{"compound": "O vacancy with added OH near the interface of nitrided SiO2 on the polar faces of 4H-SiC", "system": "0.9 Å into the amorphous SiO2 from interface 1, the Si face, (0001), of 4H-SiC against nitrided SiO2", "method": "HSE06", "remark": "one site in one model; this method missed its lab check", "isotropic 29Si hyperfine parameter at the most spin-polarized atom in charge state 0 [MHz]": -26.0}
{"compound": "N replacing Si near the interface of SiO2 on Si(001)", "system": "1.5 Å into the Si from interface 2, at a site bonded to 2 O + 2 Si", "method": "HSE06", "remark": "one site in one model; this method missed its lab check", "isotropic 29Si hyperfine parameter at the most spin-polarized atom in charge state -2 [MHz]": -379.8}